Simulation summary

hexagonal As1 Ge1 Pd2 (P6̄m2) | r²SCAN | magnetic moment 0.00 μB per atom
tetragonal La1 Mo2 P2 (I4/mmm) | r²SCAN | magnetic moment 0.00 μB per atom